DFT results

compound & symmetry & system & theory & remark & result \\
\hline
La$_{4}$TeS$_{3}$O$_{4}$ & Cm & - & PBE & - & volume per atom 20.7 A^3/atom \\
Pb$_{2}$CoSe$_{2}$Te & P3m1 & - & PBEsol & - & volume per atom 23.7 A^3/atom \\
MnBi$_{2}$SnO$_{6}$ & Cm & - & r²SCAN & doubtful: it includes the strain energy of another functional's geometry & formation enthalpy -1.49 eV/atom \\
Al$_{3}$AsSb$_{2}$ & P3m1 & - & revTPSS & - & effective mass of electrons 0.12 m0 \\
FeCoPtNi & Pmmm & - & EAM (force field) & - & volume per atom 11.7 A^3/atom \\
MgZn$_{3}$O$_{4}$ & P3m1 & - & PBEsol & - & effective mass of electrons 0.20 m0 \\
MnCoPd & P3m1 & - & SevenNet-0 (machine-learned potential) & - & modulus of rigidity (Hill average) 93.24 GPa; aggregate Young's modulus Y (VRH) 251.4 GPa; elastic tensor component C$_{11}$ 473.8 GPa; elastic tensor component C$_{12}$ 256.3 GPa; elastic tensor component C$_{13}$ 130.8 GPa; elastic tensor component C$_{33}$ 504.7 GPa \\
In$_{2}$Al$_{2}$NAs$_{3}$ & Pm & [100] axis strained uniaxially by +2.4% & SevenNet-0 (machine-learned potential) & - & ΔE vs. the undeformed cell 1.350 meV per atom; uniaxial stress (tension positive) 0.864 GPa \\
Nb2VN3 & Cm & +3% uniaxial strain along [001], other dimensions held & PBE & - & ΔE vs. the undeformed cell 14.83 meV per atom; uniaxial stress (tension positive) 15.19 GPa \\
SnCd$_{5}$O$_{6}$ & P31m & - & MACE-MPA-0 (machine-learned potential) & - & modulus of rigidity (Hill average) 17.31 GPa; aggregate Young's modulus Y (VRH) 48.54 GPa; elastic tensor component C$_{11}$ 110.9 GPa; elastic tensor component C$_{12}$ 72.72 GPa; elastic tensor component C$_{13}$ 68.00 GPa; elastic tensor component C$_{33}$ 107.0 GPa \\
VSSe & - & sheet & LDA & doubtful & vacuum work function 5.91 eV \\
Sr$_{2}$Hf$_{2}$O$_{5}$Te & I422 & - & HSE06@PBE & - & calculated lowest direct bandgap 2.933 eV \\
Sr$_{2}$NbAgO$_{6}$ & Fm$\bar{3}$m & - & PBE & - & D(E) averaged from about 0.2 eV below to about 0.2 eV above E$_{F}$ 0.271 states/eV per atom \\
ReMoO$_{5}$ & Cc & +2% (100) biaxial strain & WC & - & D(E) averaged from about 0.4 eV below to about 0.4 eV above E$_{F}$ 0.379 states/eV per atom \\
WTiSi$_{4}$ & C2/m & - & BLYP & - & formation enthalpy -0.04 eV/atom \\
PdNiGeSi & Pm & - & MACE-MPA-0 (machine-learned potential) & - & modulus of rigidity (Hill average) 58.73 GPa; aggregate Young's modulus Y (VRH) 153.9 GPa \\